Simulation summary

Pt4Bi7Sb (space group R3) by PBE -> average DOS within approximately ±0.4 eV of the Fermi level 0.386 states/eV per atom, energy of mixing ΔE$_{mix}$ (reference states: PtBi$_{2}$ and PtSb$_{2}$, both in space group Pa$\bar{3}$) 4.983 meV/atom
plumbous oxide (PbO), aluminum atom occupying a lead lattice site in a sheet, 25% Al substitution by r2SCAN (remark: doubtful) -> E$_{vac}$ − E$_{CBM}$ 1.8 eV